Simulation summary

| compound | symmetry | system | functional | result |
|---|---|---|---|---|
| Fe<sub>7</sub>Pt | Im-3m, cubic | neutral iron vacancy (VFe) (next to 6 Fe and 2 Pt), 32-atom cell | DFT-PBEsol | near-Fermi-level density of states (DOS, window half-width ≈ 0.4 eV) 0.875 states/eV per atom; spin polarization near the Fermi level -14.24 %; total spin moment per cell 71.35 μ_B; largest local magnetic moment (spin contribution) 2.668 μ_B |
| B20 PdAl | - | platinum-for-palladium substitution (PtPd), 1 in 16 | r²SCAN+rVV10 | near-Fermi-level density of states (DOS, window half-width ≈ 0.4 eV) 0.256 states/eV per atom |